Crystal & Symmetry & Theory & Result \\
\hline
Li2HgCl4 & P-42m & r2SCAN+rVV10 & magnitude of C$_{Q}$(Cl) 24.6 MHz; highest nuclear quadrupole resonance frequency of chlorine 12.5 MHz \\
CsCaUI6 & P-31c & r2SCAN+U & magnitude of C$_{Q}$(Ca) 0.174 MHz; highest nuclear quadrupole resonance frequency of calcium 0.037 MHz; principal component of the electric field gradient at the iodine site -11.9 ×10²¹ V/m²; EFG asymmetry parameter η at the I site 0.42; magnitude of C$_{Q}$(I) 198 MHz; highest nuclear quadrupole resonance frequency of iodine 57.4 MHz \\
Sr$_{2}$BiMgO$_{6}$ & P2$_{1}$/c & r2SCAN meta-GGA & magnitude of C$_{Q}$(Bi) 28.3 MHz; highest nuclear quadrupole resonance frequency of bismuth 4.71 MHz; principal component of the electric field gradient at the magnesium site 0.17 ×10²¹ V/m²; EFG asymmetry parameter η at the Mg site 0.53; magnitude of C$_{Q}$(Mg) 0.805 MHz; highest nuclear quadrupole resonance frequency of magnesium 0.230 MHz \\
CuMnIrS$_{4}$ & Imma & r2SCAN meta-GGA & magnitude of C$_{Q}$(Mn) 5.34 MHz; highest nuclear quadrupole resonance frequency of manganese 1.60 MHz \\
RbZn$_{4}$SbO$_{7}$ & P6$_{3}$mc & r2SCAN meta-GGA & magnitude of C$_{Q}$(Sb) 8.31 MHz; highest nuclear quadrupole resonance frequency of antimony 2.49 MHz \\
RbHg$_{2}$S$_{2}$Br & P2$_{1}$/m & r2SCAN+rVV10 & magnitude of C$_{Q}$(Br) 26.2 MHz; highest nuclear quadrupole resonance frequency of bromine 14.3 MHz \\
BiNiTeO6 & P-31c & r2SCAN+U & magnitude of C$_{Q}$(Ni) 0.329 MHz; highest nuclear quadrupole resonance frequency of nickel 0.164 MHz; principal component of the electric field gradient at the tellurium site 2.80 ×10²¹ V/m²; EFG asymmetry parameter η at the Te site 0.00; principal component of the electric field gradient at the oxygen site -11.5 ×10²¹ V/m²; EFG asymmetry parameter η at the O site 0.60 \\
Na$_{2}$Er$_{2}$B$_{2}$TeO$_{10}$ & P2$_{1}$/c & r2SCAN meta-GGA & magnitude of C$_{Q}$(B) 2.63 MHz; highest nuclear quadrupole resonance frequency of boron 1.35 MHz; principal component of the electric field gradient at the tellurium site 15.5 ×10²¹ V/m²; EFG asymmetry parameter η at the Te site 0.29 \\